DFT results

According to r²SCAN, the P_C-Va_C complex in 4H-SiC [P6₃mc] (4H host, C1-symmetric defect of net charge -1) (remark: the structure may be metastable in r2SCAN) has an average distance between the defect P atom and 3 neighboring Si atoms of 2.159 Å and a total spin moment m_spin of 0 μ_B.